Within DFT (PBE), Ga5PAs4 [R3m] (+2% biaxial strain in the (0001) plane, other dimensions held) is found to have a ⟨dNN⟩ of 2.480 Å, a minimum distance from P to its nearest neighbors of 2.401 Å and a maximum first-shell P–neighbour separation r_max of 2.484 Å.